C$_{18}$H$_{16}$BNO$_4$ (space group Cc) by r2SCAN+rVV10 → quadrupole coupling size (N) 1.06 MHz, highest NQR line (N) 0.924 MHz
V$_6$NS$_2$ (space group C2/m) by r2SCAN → mean Bader basin volume (V) 10.7 Å³, mean Bader basin volume (N) 9.7 Å³, mean Bader basin volume (S) 16.4 Å³
Cu$_6$Ca$_2$Ge$_5$ (space group I4/mmm) by r2SCAN → calculated band gap 0.00 eV
Pd$_9$Rh$_4$Ti$_{11}$ (space group Cmmm) by r2SCAN → plasma frequency 2.19 eV, rms Fermi velocity 2.18 ×10⁵ m/s, resistivity times mean free path 24.2 ×10⁻¹⁶ Ω m², lowest plasma frequency 1.84 eV, highest plasma frequency 2.57 eV, resistivity times mean free path along best axis 18.8 ×10⁻¹⁶ Ω m²
Rh$_2$Sc$_3$Si$_2$ (space group Pbcm) by r2SCAN → volume 17.6 Å³/atom
GaCo$_2$Ge (space group P4/mmm) by r2SCAN → resistivity times mean free path along worst axis 12.6 ×10⁻¹⁶ Ω m², spin polarisation of current 53 %
GaY (space group Cmcm) by r2SCAN → nearest neighbours (Ga–Ga) 2.59 Å, nearest neighbours (Y–Ga) 3.05 Å
Na2CdCl4 (space group Pbam) by r2SCAN → electron mass (along c) 0.40 m_e, electron mass (along b) 0.46 m_e, electron mass (along a) 0.50 m_e
BaPtSn2Si (space group I4mm) by r2SCAN → electrons per atom (filled shells, Sn 5p) 2.8, band centre from the Fermi level (filled shells, Sn 5p) -3.30 eV, electrons per atom (filled shells, Si 3p) 3.0, band centre from the Fermi level (filled shells, Si 3p) -3.11 eV
CeLa$_3$K$_4$S$_8$ (space group R$\bar{3}$m) by r2SCAN+rVV10 → mean Bader basin volume (K) 21.4 Å³, mean Bader basin volume (La) 21.4 Å³, mean Bader basin volume (Ce) 20.8 Å³, mean Bader basin volume (S) 35.7 Å³
AlGa$_3$Pd$_4$Ca$_2$ (space group P$\bar{4}$m2) by r2SCAN → interband ε2 (3 eV) 5.2, interband ε2 (5 eV) 5.8
HfZr2C2 (space group Immm) by r2SCAN → quadrupole coupling size (Zr) 29.6 MHz, highest NQR line (Zr) 8.79 MHz, field gradient Vzz (C) -0.47 ×10²¹ V/m², field gradient's asymmetry (C) 0.66
C$_{11}$H$_{16}$Cl$_3$N$_3$OV (space group P2$_1$) by r2SCAN+rVV10 → hole mass (along b) 12 m_e, hole mass (along c) 40 m_e
CuLaCs$_2$Cl$_6$ (space group Fm$\bar{3}$m) by HSE06 → calculated band gap 4.16 eV
Rh$_2$MgY$_6$ (space group Immm) by r2SCAN → states at the Fermi level 0.97 per eV per atom
Ru$_2$CoRbO$_8$ (space group C2/m) by r2SCAN+U → energy of formation -1.17 eV/atom